DFT results

At the r2SCAN on HSE06 geometries level, substitutional Os on the Ti site in tetragonal TiSrO3 (charge +1, spin 3/2, about C1 symmetry, nucleus: O with 1 Os at 1.95 Å, 1 Ti at 1.98 Å and 2 Sr at 2.70 Å, 1.95 Å from the atom with the most spin, mean of 2 alike) (remark: some of the distortion may be the host's own; in a test radical the isotropic part was over 25% off the all-electron value) shows a ¹⁷O isotropic hyperfine coupling constant of -4.47 MHz and a ¹⁷O dipolar hyperfine coupling T (A∥ = a_iso + 2T) of 2.99 MHz.